First-principles data

Q: What does B3LYP-D4/C-PCM give for the first transition state in the aqueous cleavage of the Y-O bond of YCl2(H2O)-OY(OH)2(H2O) (a cluster model of Y2O3) by HF with H3O⁺ (3 further explicit waters, etchant at 1 mol/L, its parts already together, a path on which the metal first binds the new group; at this point: Y-F forms)?
A: The Y–O distance to the leaving group is 2.249 Å, the imaginary frequency magnitude is 93 cm^-1, the bond-forming Y–F distance is 3.045 Å and the angle of the bond being formed to the leaving-group bond is 76 degrees.